According to r2SCAN+U, Sr2FeSbO6 (P-1) has an electron effective mass of 2.30 m_e.
At the r2SCAN+rVV10 level, BiInK2O (P2_1/m) shows an electron mass parallel to the b-axis of 0.084 m_e, a conduction-band effective mass at 10° from the a axis of 0.24 m_e and an electron effective mass in a direction tilted 10 degrees from the perpendicular to the ab plane of 0.80 m_e.
At the r2SCAN+rVV10 level, Ba3GeSe5 (Pnma) shows an electron DOS mass mde of 1.7 m_e, a 300 K effective density of conduction-band states NC of 5.4e+19 per cm³, an energy difference between the first and second conduction bands of 0.00 eV, a hole effective mass of 1.1 m_e, a hole DOS effective mass of 1.4 m_e and a 300 K effective density of valence-band states NV of 4.2e+19 per cm³.
According to r2SCAN meta-GGA, Ge2In3NiSr3 (P-62m) has a real dielectric function ε1(633 nm) of -1.4 and a dielectric loss factor ε″ at 633 nm wavelength of 25.
At the r2SCAN meta-GGA level, LaCu2InSi (P4/nmm) shows a formation enthalpy of -0.5 eV per atom.
At the r2SCAN meta-GGA level, CuPdTe4 (P2/m) shows a calculated energy gap including spin-orbit interaction of 0.00 eV.
According to HSE06 hybrid DFT, LiO2 (P2_1/c) has an electron effective mass of 2.80 m_e.
At the r2SCAN meta-GGA level, Ag3RuY4 (P4/mmm) shows a bulk elastic modulus of 80 GPa.
According to r2SCAN+U, Ca5FeO18Si6 (P-1) has a saturation magnetisation μ_0M_s of 0.12 T.
At the r2SCAN meta-GGA level, B2Rh3Tb (P6/mmm) shows a formation enthalpy of -0.8 eV per atom.
According to r2SCAN+rVV10, Cs2ZrBr5Cl (I4mm) has an energy above the ground-state hull of 2 meV atom⁻¹, an atomisation energy per atom of 3.81 eV per atom and a density of 4.27 g/cc.
At the r2SCAN meta-GGA level, Li2PbPd2Sc2Sn (P-4m2) shows an energy spacing of the two uppermost valence bands of 0.09 eV.
According to r2SCAN meta-GGA, Na3Ga(PO4)2 (P-1) has a single-crystal elastic constant C44 of 26.2 GPa, a single-crystal elastic constant C55 of 38.5 GPa, a single-crystal elastic constant C66 of 24.5 GPa, a single-crystal elastic constant C14 of 1.9 GPa, a single-crystal elastic constant C15 of 9.9 GPa and a single-crystal elastic constant C16 of -7.6 GPa.
At the r2SCAN meta-GGA level, Ba2Ni5Ge4 (C2/m) shows a calculated band gap Eg of 0.0 eV.
According to r2SCAN meta-GGA, Cu3Y2 (Cmcm) has an imaginary part of the dielectric constant due to interband transitions at 3 eV of 8.1 and an imaginary part of the dielectric constant due to interband transitions at 5 eV of 4.9.
According to r2SCAN meta-GGA, Na4U3ZrN8 (R-3m) has an energy above the ground-state hull of 6 meV atom⁻¹, an atomisation energy per atom of 5.32 eV per atom, a density of 7.25 g/cc and a formation energy with SOC of -1.316 eV per atom.